Computed values

r²SCAN-D4//ωB97X-D3(BJ) run on dipolar dissociation (DD) channel e⁻ + IrO2(OH) → O⁻ + [IrO(OH)]⁺ + e⁻ (gas phase) (remark: not checked against measurements) finished: thermochemical threshold energy at 0 K = 13.17 eV
r²SCAN+rVV10 run on β-Si3N4(0001) carrying OH at 6.0 per nm² and NH at 6.0 per nm², with 6.0 OH per nm² converted to F, 1.50 nm² supercell (remark: the starting surface has a lower form) finished: mean Bader charge before the modification (surface Si bonded to 1 F of the added atoms) = 3.25 e, mean Bader charge after the modification (surface Si bonded to 1 F of the added atoms) = 3.27 e, mean length of the intact back bonds to N before the modification (surface Si bonded to 1 F of the added atoms) = 1.724 Å, mean length of the intact back bonds to N after the modification (surface Si bonded to 1 F of the added atoms) = 1.709 Å
PBEsol (partly with r²SCAN force constants) + T-matrix and Boltzmann transport run on gallium mononitride, titanium incorporated on the gallium sublattice (Ti_{Ga}), +1 charge state, 1 × 10²⁰ defects per cm³, excluding phonon scattering by free carriers (remark: the same calculation in r2SCAN missed its lab check on dopants that give free carriers; the defect's scattering is probably a little low; from a small supercell, whose images affect the defect strongly) finished: mean phonon-defect scattering rate (1 THz) = 0.034 ns⁻¹, mean phonon-defect scattering rate (1.5 THz) = 0.17 ns⁻¹, mean phonon-defect scattering rate (2 THz) = 0.53 ns⁻¹, mean phonon-defect scattering rate (3 THz) = 2.4 ns⁻¹, mean phonon-defect scattering rate (4 THz) = 6.7 ns⁻¹, mean phonon-defect scattering rate (6 THz) = 28 ns⁻¹
optB88-vdW//rev-vdW-DF2 run on SiF* ⟶ F* + Si* dissociation on the Si-terminated (111) facet of CoSi2 (remark: not checked against measurements) finished: reaction energy (each species adsorbed separately) = 0.32 eV
r²SCAN+rVV10 run on amorphous MoO3 surface bearing 4.1 OH groups per square nanometer, a model of the native oxide on Mo metal, reaction aniline → NHPh* + H* (by N-H scission), surface cell area 1.46 nm² (remark: one patch of a glass that a learned potential made) finished: length of the new H-O bond in the product = 0.98 Å, length of the new N-Mo bond in the product = 1.95 Å
r²SCAN run on a-InGaZnO4, Zn atom (bonded to 3 O; to 4 O without the defect; 1.61 Å from the defect) at an O vacancy (charge 0; the missing O was bonded to 1 In and 3 Zn; nearest metals Zn at 1.6 Å, Zn at 1.8 Å, In at 1.9 Å, Zn at 2.5 Å and Ga at 3.3 Å) (remark: not checked against measurements; a learned potential made the glass; with the core hole its sign may differ) finished: initial-state Zn 1s binding-energy shift (relative to its element's mean in the defect-free film) = 0.60 eV, initial-state Zn 1s binding-energy shift (relative to the same atom without the defect) = 1.03 eV
unimolecular rate theory on ωB97M-V//PBE0-D3(BJ) run on gaseous Pt(CH3)3Cp, p = 10 Pa, p(N2) = 100 Pa (remark: this method missed its lab check on main-group rates; faster routes may be missing) finished: log10 of an upper bound on the total one-step unimolecular decomposition rate in s⁻¹ (100 °C) = -11.6, log10 of an upper bound on the total one-step unimolecular decomposition rate in s⁻¹ (200 °C) = -5.2, log10 of an upper bound on the total one-step unimolecular decomposition rate in s⁻¹ (300 °C) = -1.1, log10 of an upper bound on the total one-step unimolecular decomposition rate in s⁻¹ (400 °C) = 1.8, temperature at which an upper bound on the total one-step unimolecular decomposition rate reaches 0.01 s⁻¹ = 275 °C
harmonic transition-state theory on rev-vdW-DF2 run on the reaction AlHCl* → AlCl* + H* on Ru(0001) (remark: this method missed its lab check on barriers) finished: log10 of the backward rate constant in s⁻¹ (300 °C, per site at unit coverages) = 12.3
HSE06 on r²SCAN geometries run on amorphous Ga-Zn-O with Ga:Zn = 1:5, Zn atom (neighbours O at 1.89, 1.94 and 2.03 Å; nearest metal Zn at 2.83 Å; 1.94 Å from the defect) at an O vacancy (charge +1; the missing O was bonded to 1 Ga and 2 Zn; nearest metals Ga at 1.8 Å, Zn at 1.9 Å, Zn at 2.0 Å, Zn at 3.2 Å and Ga at 3.2 Å) (remark: a learned potential made the glass; this form is never the stable one in HSE06) finished: net s spin on the atom (in its PAW sphere) = 0.029 electrons, net p spin on the atom (in its PAW sphere) = 0.035 electrons, net d spin on the atom (in its PAW sphere) = 0.007 electrons
transition-state theory on ωB97M-V//r²SCAN+rVV10 run on amorphous TiO2 with 4.1 OH per nm², reaction MoOF4 → MoOF3* + F*, 1.46 nm² cell, gas at 10 Pa (remark: r2SCAN+rVV10 missed its lab check on sticking probabilities; a lower path may exist; one patch of a glass that a learned potential made; with estimated vibrations) finished: log10 of the rate constant of the reaction from the adsorbed state in s⁻¹ (250 °C) = 6.2
DD-PBE0 on HSE06 geometries run on aluminium nitride, aluminum–nitrogen divacancy (V_{Al}–V_{N}), charge -1, spin 1/2, about Cs symmetry, nucleus: Al with 4 N at 1.88 to 1.90 Å, 3.02 Å from the atom with the most spin, mean of 2 alike (remark: the isotropic part lacks core polarization) finished: isotropic ²⁷Al hyperfine coupling a = 6.02 MHz, axial ²⁷Al hyperfine coupling b (A∥ = a + 2b) = 0.47 MHz
HSE06 run on N substituting for O near the a-HfO2/a-In3GaZn2O8 interface, distance from interface 1 into the amorphous In3GaZn2O8: 6.4 Å (remark: one site in one model; one charge is only metastable; the glass itself may hold the carrier; includes a wider rearrangement of the stack; this method missed its lab check) finished: transition level above valence band of amorphous In3GaZn2O8 (+2/+1) = 2.42 eV
ωB97M-V//ωB97X-D3(BJ) run on bond cleavage in gaseous PdO2⁻ yielding PdO⁻ and a neutral O atom (remark: not checked against measurements; a ground state's spin is unsure; spin-contaminated) finished: dissociation energy at 0 K = 3.88 eV
r²SCAN ΔSCF run on alpha-quartz silicon(IV) oxide (space group P3221), aluminum–hydrogen complex (Al_{Si}–H_{i}), charge 0, atom: O with 1 Si at 1.59 Å and 1 Al at 1.69 Å, 1.7 Å from the defect (remark: such values missed their lab check) finished: core-level O 1s binding-energy shift (relative to the perfect crystal) = -1.15 eV, initial-state part of the O 1s shift (relative to the perfect crystal) = -1.06 eV, final-state (screening) part of the O 1s shift (relative to the perfect crystal) = -0.09 eV
HSE06 run on polar orthorhombic (Pca21) HfO2 with Sc on 18.8% of the cation sites and compensating vacancies on 4.69% of the O sites, stress-free, one quasi-random Hf26Sc6O61 cell (remark: the polar phase is strongly distorted; a more distorted form of the stress-free polar phase is lower) finished: mean static permittivity (at fixed strain) = 25.0, static permittivity along the long axis a (at fixed strain) = 19.6, static permittivity along b (at fixed strain) = 23.1, static permittivity along the polar axis c (at fixed strain) = 32.1
B2GP-PLYP-D3(BJ)//ωB97X-D3(BJ) run on the gas-phase dissociation HfF(NMe2)3 → HfF(NMe2)2 + NMe2 (remark: not checked against measurements) finished: bond dissociation energy at 0 K = 4.17 eV
HSE06 on r²SCAN geometries run on amorphous indium gallium zinc oxide with an atomic ratio of In:Ga:Zn = 4:2:3, O atom (neighbours Zn at 1.88 Å (which has 4 O), In at 2.05 Å (4 O), In at 2.17 Å (6 O); 2.76 Å from the defect) at interstitial H (charge -1; as H on metal; nearest metals In at 2.0 Å, In at 2.0 Å, In at 2.3 Å, Zn at 3.0 Å and Zn at 3.0 Å) (remark: such values missed their lab check; a learned potential made the glass; usually not the lowest form at this charge; includes a lasting rearrangement of the glass) finished: quadrupole coupling C_Q of ¹⁷O = 3.59 MHz, field-gradient asymmetry η = 0.29
CCSD(T)//PBE0-D3(BJ) run on gas-phase reaction WF6(NCMe) → WF6 + MeCN, NCMe: acetonitrile (remark: a ligand is only loosely held) finished: bond dissociation enthalpy at 298 K = 5.4 kJ/mol
rev-vdW-DF2//r²SCAN+rVV10 run on clean germanium (111) surface with a 2×2 array of adatoms, reaction SiHCl3(g) → SiHCl2* + Cl* (dissociative adsorption; SiHCl2 goes to the Ge adatom and Cl to the Ge rest atom) at an adatom and the nearest rest atom (bare Ge and bare Ge), 1.66 nm² supercell (remark: not checked against measurements) finished: adsorption energy before reaction (negative if bound) = -0.41 eV, reaction energy (from the separated reactants to the product) = -0.57 eV
RPBE//rev-vdW-DF2 run on cyclo-SiSiSi adsorbed on Rh(111) (remark: the same calculation in rev-vdW-DF2 missed its lab check; an adsorbate's atoms are at most weakly bonded to each other) finished: formation energy (against SiH4(g) and H2(g)) = -3.19 eV
rev-vdW-DF2//r²SCAN+rVV10 run on dimer-reconstructed Si(100)-(2×1) surface, each dimer atom capped by one H, after uptake of 3.4 HF nm⁻², removal of one surface atom as SiF3(g), 1.18 nm² supercell (remark: not checked against measurements; a rebuilt layer, which a real surface needn't reach; an upper bound) finished: removal energy (at the easiest site found, with any ligands taken from the surface) = 3.10 eV
harmonic transition-state theory on rev-vdW-DF2 run on elementary step CH* → C* + H* on NiAl(110) (Al/Ni-terminated) (remark: this method missed its lab check on barriers) finished: log10 of the forward rate constant in s⁻¹ (200 °C) = 2.3, log10 of the forward rate constant in s⁻¹ (300 °C) = 4.2, log10 of the forward rate constant in s⁻¹ (400 °C) = 5.6, log10 of the backward rate constant in s⁻¹ (300 °C, per site at unit coverages) = 5.8
r²SCAN+rVV10 run on gaseous aluminium trichloride dimer (Al2Cl6), Al atom (bonded to 4 Cl; one of 2 alike), molecule in vacuo finished: shortest bond length Al-Cl = 2.07 Å, longest bond length Al-Cl = 2.26 Å
r²SCAN ΔSCF on r²SCAN+rVV10 geometries run on Ir(111)-(2×2) with 0.25 ML of O in fcc sites, C atom (bonded to H and 2 C, and to Ir of the surface; C-C 1.42 to 1.51 Å, C-surface Ir 2.17 Å; one of 3 alike) of intact adsorbed benzene, surface coverage 0.98 nm⁻² (remark: its lab check passed, but had no case like this; a bond of the surface opens) finished: core-level C 1s binding energy (from the Fermi level, calibrated to one measured line) = 283.85 eV